DFT results

Compound  Space group  Theory  Total magnetic moment per atom [μB/atom]
monoclinic CsCaTiBr6  C2  r2SCAN+U+rVV10  0.1